Calculated properties

| Compound | Symmetry | Case | Method | Remark | Result |
|---|---|---|---|---|---|
| bare diamond(100) with symmetric dimers (2×1) | - | etch step XeF2(g) → F (on 1 C) + XeF (on 1 C) (XeF2 breaking its Xe-F bond), 1.01 nm² cell | rev-vdW-DF2//r2SCAN+rVV10 | not checked against measurements; its electronic state is in doubt; r2SCAN+rVV10's magnetism here may be an artefact | forward barrier from the adsorbed state 0.05 eV; transition-state energy minus the sum of the isolated reactant energies -0.28 eV; reverse barrier 1.95 eV; effective activation energy Ea,eff (greatest rise from any state to any later state) 0.05 eV |
| Si | - | Tiᵢ, charge +1, 3 unpaired electrons | PBEsol (partly with r2SCAN force constants) + T-matrix | not checked against measurements; leaves out scattering by the defect's spin or reorientation | lowest resonance frequency in phonon scattering from the phase shifts, including broad resonances 6.5 THz |
| H_i defect in amorphous In-Sn-Zn oxide, cation ratio In:Sn:Zn = 4:1:1 | - | mean over sites | HISS | a learned potential made the glass; not checked against measurements; some of its traps are shallow in r2SCAN, and may ionise in a larger cell | energy difference at charge -1 (hydroxyl next to two trapped electrons minus hydride) -0.38 eV |
| α-cristobalite SiO2(101) with 4.9 single silanols per nm² | - | surface O atom (bonded to H and Si, and to Zr of the adsorbate; 0.1 Å above the adsorbate-free surface's top heavy atom) beside the adsorbed product of the step O-Zr(NMe2)3* + O → O-Zr(NMe2)2(NMeCH2)* + OH (earlier: Zr(NMe2)4 binds at O-H and loses NMe2 as HNMe2), coverage 0.61 per nm² | r2SCAN ΔSCF on r2SCAN+rVV10 geometries | its lab check passed, but had no case like this; the product may have lower forms | EB(O 1s) (adsorbate-free surface E_vac = 0, calibrated to one experimental line) 538.93 eV; O 1s CLS relative to the substrate component 0.96 eV; O 1s initial-state shift vs. the substrate line 0.82 eV; final-state (screening) contribution to the O 1s binding energy shift from the substrate line 0.14 eV |
| amorphous In-Ga-Zn oxide (In:Ga:Zn = 3:2:1) | - | O atom (bonded to 2 In and 1 Ga; 3.41 Å from the defect) at an O vacancy (charge +2; the missing O was bonded to 1 In, 1 Ga and 1 Zn; nearest metals In at 2.2 Å, Ga at 2.5 Å, Zn at 2.7 Å, Zn at 2.7 Å and In at 3.5 Å) | LAK on r2SCAN geometries | such values missed their lab check; a learned potential made the glass | ¹⁷O quadrupole coupling C_Q (eQV_zz/h) 5.33 MHz |
| amorphous InGaZn₄O₇ with an amorphous HfO₂ overlayer | - | O atom (bonded to 3 Zn at 1.98 to 2.01 Å and 1 In at 2.22 Å; 3.4 Å from the defect's centre; 3.3 Å into the amorphous InGaZn4O7 from the interface) at an O vacancy with added N (charge -1; 0.9 Å into the amorphous InGaZn4O7 from the interface) in a stack | PBEsol ΔSCF on HSE06 geometries | atoms' shifts narrowly missed their lab check; one small model of the interface | O 1s core-level shift with respect to the mean binding energy in the interior of a-InGaZn₄O₇ without the defect -0.20 eV; initial-state (IS) core-level shift ΔEIS of O 1s, with the mean binding energy inside the defect-free amorphous InGaZn₄O₇ taken as zero -0.12 eV; O 1s final-state shift, referenced to the mean peak position in the interior of the pristine amorphous InGaZn₄O₇ -0.08 eV |
| monoclinic ZrO₂ | No. 14 | Ga_Zr–V_O center, charge -2, spin 1/2, on the O site with 3 Zr at a mean 2.09 Å, about C1 symmetry, nucleus: Ga with 2 O at 1.93 to 2.14 Å, part of the defect, 2.99 Å from the atom with the most spin | HSE06 | the isotropic part lacks core polarization | smallest-magnitude principal value of the ⁶⁹Ga hyperfine tensor -159 MHz; gallium-69 hyperfine parameter along the principal axis of second-strongest coupling -190 MHz; principal value of A(⁶⁹Ga) with the greatest magnitude -194 MHz |
| Ir | No. 225 | pair of substitutional manganese (replacing iridium) and interstitial hydrogen atoms, 108-site supercell, 1.76 Å apart, sharing 3 host neighbours, H beside 3 Ir | PBEsol on rescaled r2SCAN geometries | not checked against measurements | E_bind (> 0 attractive, < 0 repulsive) -0.015 eV |
| elementary step CH₃F* + * → CH₃* + F* on Mo₅Si₃(110) with Si termination | - | - | rev-vdW-DF2 | this method missed its lab check; a structure isn't fully relaxed | forward barrier Ea,fwd, referenced to the adsorbed reactant 0.70 eV; transition-state energy relative to the gas-phase reactant 0.49 eV |
| ethanoic acid adsorbed on an uncovered copper (110) surface | - | coverage 0.93 per nm², intact | rev-vdW-DF2 | - | shortest O_ads–Cu_surf bond distance 2.03 Å |
| SiO₂/4H-SiC(112̄0) interface with one nearby C atom replaced by Si | - | 0.5 Å into the 4H-SiC from interface 1, at a site bonded to 4 Si | HSE06 | one site in one model; includes a wider rearrangement of the stack; involves a charge that breaks a bond of the interface's own; this method missed its lab check; includes rebonding | mass-weighted distortion ΔQ (0/-2) 13.7 amu^½ Å |
| InAlP2 | P-4m2 | Zr on Al's site, in the growth that favours it most, with chemical potentials relative to the elements of -2.99 eV for Zr and -1.35 eV for Al | r2SCAN with HSE06 band edges + a polaron self-interaction correction | not checked against measurements | defect formation energy ΔHD,q (q = 0, EF = EV) 2.38 eV |
| F on O's site in amorphous In-Ga-Zn oxide (In:Ga:Zn = 3:1:2) | - | at an O site originally bonded to Ga at 1.80 Å, In at 2.07 Å, In at 2.24 Å | r2SCAN | a learned potential made the glass; not checked against measurements; one site in one model | Fermi level, counted upwards from the conduction band minimum, at which the ion takes two electrons and parts into a neutral O vacancy and a distant ion (charge +1) 0.57 eV |
| amorphous In-Ga oxide (In:Ga = 1:5) | - | O atom (bonded to 3 Ga; 3.56 Å from the defect) at an O vacancy holding two H (charge +2; as one H on metal and a hydroxyl; the missing O was bonded to 1 In and 2 Ga; nearest metals Ga at 1.8 Å, Ga at 1.9 Å, In at 2.5 Å, Ga at 3.2 Å and Ga at 3.6 Å) | r2SCAN | not checked against measurements; a learned potential made the glass; without the cell's charged background, about 0.2 eV higher per unit of positive charge; with the core hole its sign may differ | initial-state O 1s core-level shift (CLS) from the mean O binding energy in the defect-free film 0.44 eV; initial-state chemical shift of the O 1s XPS binding energy from the same atom's defect-free value 0.17 eV |
| amorphous indium gallium zinc oxide with an atomic ratio of In:Ga:Zn = 1:3:6 | - | Ga atom (bonded to 4 O; 2.90 Å from the defect) at an O vacancy holding two H (charge +2; as one H on metal and a hydroxyl; the missing O was bonded to 1 Ga and 3 Zn; nearest metals Ga at 1.6 Å, Zn at 2.1 Å, Zn at 2.1 Å, Zn at 2.6 Å and In at 3.4 Å) | LAK on r2SCAN geometries | such values missed their lab check; a learned potential made the glass | ⁷¹Ga quadrupole coupling C_Q (eQV_zz/h) -11.9 MHz |
| amorphous indium gallium zinc oxide with an atomic ratio of In:Ga:Zn = 10:1:1 | - | O atom (neighbours Ga at 1.85 Å (which has 4 O), Zn at 2.07 Å (5 O), In at 2.12 Å (4 O); 3.01 Å from the defect) at an O vacancy (charge 0; the missing O was bonded to 3 In and 1 Ga; nearest metals Ga at 1.7 Å, In at 1.9 Å, In at 2.4 Å, In at 2.9 Å and In at 3.5 Å) | HSE06 ΔSCF on r2SCAN geometries | not checked against measurements; a learned potential made the glass | O 1s BE shift vs. mean O BE of the defect-free film 0.45 eV |